{"compound": "ZrTiS3", "space_group": "C2/m", "method": "r2SCAN", "V/N [Å³/atom]": 19.4}
{"compound": "Mg2NbO2F3", "space_group": "Pnma", "method": "r2SCAN", "V/N [Å³/atom]": 11.1}
{"compound": "KNaRuOsO6", "space_group": "R-3", "method": "r²SCAN+rVV10", "V/N [Å³/atom]": 12.9}
{"compound": "ordered HgGa2Ge0.5Si0.5P4", "space_group": "P2", "method": "HSE06", "V/N [Å³/atom]": 21.1}
{"compound": "K5AlO4", "space_group": "Pbca", "method": "r2SCAN", "V/N [Å³/atom]": 18.5}
{"compound": "Bi2Mo3Te3", "space_group": "C2/m", "method": "r²SCAN+rVV10", "V/N [Å³/atom]": 28.7}
{"compound": "TlHg3Cd3GeSb3Se12", "space_group": "R3", "method": "r²SCAN+rVV10", "V/N [Å³/atom]": 29.9}
{"compound": "ScZrN2", "space_group": "I41/amd", "method": "r2SCAN", "V/N [Å³/atom]": 11.7}